{"formula": "OH-terminated a-MoO₃ (4.1 OH/nm²) as a model for molybdenum native oxide", "case": "reaction O-H* + Hf(NMe2)4 → O-Hf(NMe2)3* + HNMe2 (Hf(NMe2)4 = tetrakis(dimethylamido)hafnium) at a full inhibitor layer of 3-hexyne (bound by hexyne + H* → C6H11*; 2.7 per nm²), less one molecule per cell,, 1.46 nm² cell, gas at 10 Pa", "xc": "transition-state theory on r2SCAN+rVV10", "remark": "not checked against measurements; a surface atom is drawn up, over an unknown barrier; from a constrained structure, not a true saddle; one patch of a glass that a learned potential made; with estimated vibrations", "log10 of the reverse rate constant in s⁻¹ at 250 °C": 6.7, "log10 of the reactive uptake coefficient at 250 °C": 0.0}
{"formula": "bare Cu(111)", "case": "reaction HfCp(OMe)3 → Hf(C5H5)(OMe)2* + OMe* (HfCp(OMe)3 = (cyclopentadienyl)trimethoxohafnium) at a full inhibitor layer of butanethiol (bound by BuSH → C4H9S* + ½ H2; 6.1 per nm²), less one molecule per cell,, 1.48 nm² cell, gas at 10 Pa", "xc": "transition-state theory on rev-vdW-DF2//r2SCAN+rVV10", "remark": "not checked against measurements; a product has no bond to the surface, and might desorb; includes a rearrangement of the surface; the inhibitors move aside, over an unknown barrier; with estimated vibrations", "log10 of the reverse rate constant in s⁻¹ at 250 °C": 1.4}
{"formula": "AlN(0001), with NH2 on three in four of the top Al atoms and NH3 on the rest, carrying the product of N-H* + Ru(cymene)(chd) → N-Ru(cymene)(chd·H)*", "case": "reaction Ru(cymene)(chd·H)* + H2 → Ru(chd·H)(H2)* + cymene (with the co-reactant's H-H bond parted), 1.00 nm² cell, gas at 10 Pa", "xc": "transition-state theory on rev-vdW-DF2//r2SCAN+rVV10", "remark": "not checked against measurements; a lower path may exist; crowded by its periodic images; the ligand could probably leave far faster unaided; the polar slab has an unscreened field; the precursor's own reaction is doubtful; the reference surface relaxed to a lower form", "log10 of the reverse rate constant in s⁻¹ at 250 °C": 3.5, "log10 of the reactive uptake coefficient at 250 °C": -1.8}
{"formula": "hydroxylated rutile SnO₂(110), with 4.7 terminal OH and 4.7 bridging OH per nm²", "case": "reaction O-H* + MoCl5 → O-MoCl4* + HCl, 1.29 nm² cell, gas at 10 Pa", "xc": "transition-state theory on r2SCAN+rVV10", "remark": "this method missed its lab check on sticking probabilities; other bonds change too; sensitive to the slab's thickness; the saddle may be that of another motion", "log10 of the reverse rate constant in s⁻¹ at 250 °C": 10.2, "log10 of the reactive uptake coefficient at 250 °C": 0.0}
{"formula": "amorphous HfO2 with 6.7 OH per nm²", "case": "reaction SiH3Cl → SiH3* + Cl*, 1.19 nm² cell, gas at 10 Pa", "xc": "transition-state theory on rev-vdW-DF2//r2SCAN+rVV10", "remark": "this method missed its lab check on sticking probabilities; a lower path may exist; an adduct forms first, over the path's highest saddle; one patch of a glass that a learned potential made; other bonds change too", "log10 of the reverse rate constant in s⁻¹ at 250 °C": 5.4}
{"formula": "clean W(110)", "case": "reaction MoCl5 → MoCl4* + Cl* at a full inhibitor layer of aniline (bound by aniline → C6H6N* + ½ H2; 2.7 per nm²), 1.48 nm² cell, gas at 10 Pa", "xc": "transition-state theory on r2SCAN+rVV10", "remark": "not checked against measurements; from a constrained structure, not a true saddle; other bonds change too; the inhibitors move aside, over an unknown barrier; with estimated vibrations", "log10 of the reverse rate constant in s⁻¹ at 400 °C": 12.3}
{"formula": "clean Mo(110)", "case": "reaction C6H17N2Si* → CH2* + C5H15N2Si* at a full inhibitor layer of bis(dimethylamino)dimethylsilane (bound by SiMe2(NMe2)2 → SiC6H17N2* + ½ H2; 2.0 per nm²), 1.54 nm² cell", "xc": "transition-state theory on optB88-vdW//r2SCAN+rVV10", "remark": "r2SCAN+rVV10 missed its lab check on layers' densities and losses; the products may lie far above their lowest places; with estimated vibrations", "log10 of the reverse rate constant in s⁻¹ at 250 °C": 8.5}
{"formula": "wurtzite CoO(0001) with 5.7 bridging OH per nm² (a model of native cobalt oxide)", "case": "reaction Hf(NO3)4 → Hf(NO3)3* + NO3*, 1.40 nm² cell, gas at 10 Pa", "xc": "transition-state theory on rev-vdW-DF2//r2SCAN+rVV10", "remark": "this method missed its lab check on sticking probabilities; a lower path may exist; this method nearly closes the oxide's gap", "log10 of the reverse rate constant in s⁻¹ at 250 °C": 0.7}